DFT results

an O vacancy with 2 N in place of 2 O beside it near the interface of amorphous HfO2 on amorphous InGa3Zn2O8, 0.2 Å into the amorphous HfO2 from interface 1
functional: TASK
remark: one site in one model; shallow levels aren't counted; includes a wider rearrangement of the stack; the defect moves or rebonds away from this site; a nearby site is lower; a lower state of another sort isn't counted
stable charge with the Fermi level at the VBM of amorphous InGa3Zn2O8: 4 e
stable charge with the Fermi level at the CBM of amorphous InGa3Zn2O8: 0.00 e

O vacancy with added N near the amorphous Al2O3/amorphous InGa3Zn2O8 interface, within non-crystalline InGa3Zn2O8, 0.8 Å from interface no. 2
functional: r2SCAN meta-GGA
remark: one site in one model; shallow levels aren't counted; includes a wider rearrangement of the stack
stable charge with the Fermi level at the VBM of amorphous InGa3Zn2O8: 4 e
stable charge with the Fermi level at the CBM of amorphous InGa3Zn2O8: -1 e